Simulation summary

With r2SCAN+D4, we obtain for the (1-11) surface of P4S10 (space group P-1) a specific surface energy of 0.12 J/m2.